{"compound": "ZnIn3", "space_group": "Pnma", "method": "r²SCAN", "states at the Fermi level per eV per atom of its element (Zn 3d)": 0.009, "states at the Fermi level per eV per atom of its element (In 5s)": 0.12, "states at the Fermi level per eV per atom of its element (In 5p)": 0.37}